DFT results

When Li5I2Br3 (#139) is calculated with DFT-r2SCAN (remark: without LO-TO splitting), the highest-frequency Γ mode without LO–TO splitting is 314 cm⁻¹.
When BaAl2Si2O8 (C2/c) is calculated with DFT-HSE06 (remark: without LO-TO splitting), the highest-frequency Γ mode without LO–TO splitting is 1106 cm⁻¹.